DFT results

| Compound | Space group | Case | Method | Remark | Principal ¹H hyperfine value (smallest in size) [MHz] | Principal ¹H hyperfine value (middle in size) [MHz] | Principal ¹H hyperfine value (largest in size) [MHz] |
|---|---|---|---|---|---|---|---|
| Si | - | interstitial hydrogen complexed with a substitutional silver impurity (H(i)–Ag(Si)), charge +1, spin 1/2, about C1 symmetry, nucleus: H with 1 Si at 1.55 Å and 1 Ag at 1.77 Å, part of the defect, 2.97 Å from the atom with the most spin | HSE06 | - | -4.17 | -11.1 | -13.6 |
| alpha-quartz SiO2 | P3221 | interstitial hydrogen complexed with aluminum at the silicon position (H(i)–Al(Si)), charge -1, spin 1/2, about C1 symmetry, nucleus: H with 6 O at 2.24 to 2.48 Å, 1 Al at 2.44 Å and 1 Si at 2.53 Å, part of the defect and with the most spin | HSE06 | this charge is never the stable one | 1429 | 1431 | 1437 |